{"compound": "an O vacancy with added NH near the interface of amorphous SiO2 on amorphous InGaZnO4 (model 2)", "system": "1.3 Å into the amorphous InGaZnO4 from interface 2", "method": "DFT-r2SCAN", "remark": "one site in one model; not checked against measurements", "binding energy (positive if bound) relative to a free NH radical (charge 0 before and after) [eV]": 4.22}
{"compound": "V_O+NH near the interface of amorphous HfO2 on amorphous In2O3", "system": "0.6 Å into the amorphous In2O3 from interface 1", "method": "DFT-HSE06", "remark": "one site in one model; a lower structure may be missing; not checked against measurements", "binding energy (positive if bound) relative to a free NH radical (Fermi level at the CBM of amorphous In2O3) [eV]": 3.30}
{"compound": "an O vacancy with added NH near the interface of amorphous Al2O3 on amorphous InGaZnO4", "system": "0.6 Å into the amorphous Al2O3 from interface 1", "method": "DFT-r2SCAN", "remark": "one site in one model; a lower structure may be missing; the passivant doesn't stay bonded at the defect; not checked against measurements", "binding energy (positive if bound) relative to a free NH radical (charge +2 before and after) [eV]": 0.80, "binding energy (positive if bound) relative to a free NH radical (Fermi level at the VBM of amorphous InGaZnO4) [eV]": 0.80, "binding energy (positive if bound) relative to a free NH radical (Fermi level at mid-gap of amorphous InGaZnO4) [eV]": 1.70, "binding energy (positive if bound) relative to a free NH radical (Fermi level at the CBM of amorphous InGaZnO4) [eV]": 3.21}